## In₂CuAu₃Sn₃ [#156]
PBEsol results
heat of formation: -0.14 eV atom⁻¹

## HgZn₂SeTe₂ [#6], neutral H at an interstitial site (Hᵢ), 24-atom cell
HSE06 results
calculated largest energy gap near the Fermi level: 0.727 eV
calculated HOMO-LUMO gap: 0.000 eV

## CoPt₆Ni₅ [#123], neutral Ni-site vacancy (V_Ni) (site 3 of 3), 48-atom cell
r2SCAN results
mean density of states in a window of roughly ±0.4 eV centred on EF: 0.946 states/eV per atom
spin polarization P close to the Fermi level: -59.30 %
cell spin magnetic moment: 35.37 μ_B
largest on-site spin moment: 2.314 μ_B

## Ca₂La₂Ag₈Si₇Ge [#74], far pair
optPBE-vdW results
mean density of states in a window of roughly ±0.4 eV centred on EF: 0.289 states/eV per atom

## Cu4Mg2SiGeSe8 [Amm2]
HSE06 results
calculated band gap Eg: 1.55 eV

## Sc₂InGa₄AlAs₈ [#6]
HSE06 results
avg. distance from In to its 4 NNs: 2.604 Å
avg. distance from Sc to its 4 NNs: 2.609 Å

## Ba2LaTaO6 [R-3], Li substituting for Ta, 1 in 4
N12 results
calculated largest energy gap near the Fermi level: 2.917 eV
calculated HOMO-LUMO gap: 0.000 eV

## Ti4SnPN2 [P-6m2], (11-20) surface, 6.2 Å film
rev-vdW-DF2 results
mean density of states in a window of roughly ±0.2 eV centred on EF: 0.563 states/eV per atom

## L21 TiFe₂Al (110) surface, 8.1 Å film
TM results
remark: doubtful
net spin moment: 0.44 μB/atom

## Ir3Co [I4/mmm], (100) surface, 7.5 Å film
PBEsol+DMFT results
largest screened d-shell local moment in the paramagnetic phase: 1.419 μ_B
largest instantaneous d-electron local moment: 1.838 μ_B
quasiparticle mass renormalization: 2.048

## Rh₂NiInC [#123], neutral In-site vacancy (V_In), 30-atom cell
WC results
mean density of states in a window of roughly ±0.4 eV centred on EF: 0.503 states/eV per atom

## Fe3Co4Ge2 [P-3m1], In substituting for Ge, 1 in 8
PBEsol results
mean density of states in a window of roughly ±0.4 eV centred on EF: 0.799 states/eV per atom
spin polarization P close to the Fermi level: -45.41 %
cell spin magnetic moment: 50.11 μ_B
largest on-site spin moment: 2.797 μ_B